First-principles data

(101) surface of α-cristobalite SiO2 with 4.9 Q³ silanols/nm², band of the O-H stretch of weakly hydrogen-bonded OH bonded to Si (the higher in wavenumber of 2 such; one mode per cell) at the reacting site after the step O-H* + RuCpEt(CO)2 → O-Ru(C5H5)(CO)2* + C2H6, in-plane cell area of 1.6 nm² by rev-vdW-DF2 (remark: the product may have lower forms) => mean length of the stretching bonds 0.971 Å
hydroxylated α-Al2O3(0001), with 15.3 bridging OH per nm², band of the Al-O stretch of OH bonded to two Al and Zn (one mode per cell) at the reacting site after the step O-SiMe3* + ZnEt2 → O-ZnEt* + SiMe3Et (earlier: SiMe3(NMe2) binds at O-H and loses NMe2 as HNMe2), 1.4 nm² cell by rev-vdW-DF2 (remark: the product may have lower forms) => mean length of the stretching bonds 1.828 Å
bare Ir(111) surface, band of the symmetric C-H stretch of CH3 bonded to N (5 modes per cell) at the reacting site after the step Ti(NMe2)4 → Ti(NMe2)3* + NMe2*, in-plane cell area of 1.0 nm² by r2SCAN+rVV10 (remark: the product may have lower forms) => mean length of the stretching bonds 1.102 Å, Cartesian force constant between the bond's two atoms (along the bond) 27.3 eV/Å²
4H-SiC(0001) surface with each topmost Si atom terminated by one OH group, band of the Si-O stretch of OH bonded to Si (the lower in wavenumber of 2 such; 3 modes per cell) at the reacting site after the step O-H* + Hf(NMe2)4 → O-Hf(NMe2)3* + HNMe2, in-plane cell area of 1.0 nm² by rev-vdW-DF2 (remark: an idealized termination; the product may have lower forms) => mean length of the stretching bonds 1.668 Å
H-passivated Si(100)-2×1 surface made up of H–Si–Si–H dimers, band of the antisymmetric C-H stretch of CH3 bonded to N (the lower in wavenumber of 2 such; 2 modes per cell) at the reacting site after the step Si-H* + Mo(NtBu)2(NMe2)2 → Si-Mo(NtBu)2(NMe2)* + HNMe2, in-plane cell area of 1.2 nm² by rev-vdW-DF2 (remark: the product may have lower forms) => mean length of the stretching bonds 1.108 Å
bare W(110), band of the C-H stretch of CH bonded to two C and W (the 2nd highest in wavenumber of 3 such; one mode per cell) at the reacting site after the step aniline → NHPh* + H* (aniline dissociates at a bond to H), 1.1 nm² cell by r2SCAN+rVV10 (remark: the product may have lower forms) => mean length of the stretching bonds 1.087 Å, Cartesian force constant between the bond's two atoms (along the bond) 31.6 eV/Å²
amorphous InGaZnO4 slab bearing 6.9 OH per square nanometer of surface, band of the Al-O stretch of O bonded to Al, Ga and In (mixed with the In-O stretch of O bonded to Al, Ga and In; one mode per cell) at the reacting site before the step O-AlMe(OiPr)* + H2O → O-Al(OH)(OiPr)* + CH4 (earlier: AlMe2(OiPr) monomer binds at O-H and loses Me as CH4), in-plane cell area of 1.2 nm² by GGA-PBEsol (remark: one small patch, and a learned potential made the glass) => mean length of the stretching bonds 1.797 Å
clean β-Si3N4(0001) slab, band of the N-C stretch of CH2 bonded to C and N (the 4th highest in wavenumber of 4 such; one mode per cell) at the reacting site after the step Hf(NEtMe)4 → Hf(NEtMe)3* + NEtMe*, in-plane cell area of 1.5 nm² by rev-vdW-DF2 (remark: the product may have lower forms) => mean length of the stretching bonds 1.513 Å